Computed values

When orthorhombic RbVCrO6 in Imma (pressure: 6 GPa) is calculated with DFT-LDA, the electron band mass is 0.48 m_0.
When Cs2PtC2 in P-3m1 is calculated with DFT (PBE), the electron band mass is 0.35 m_0.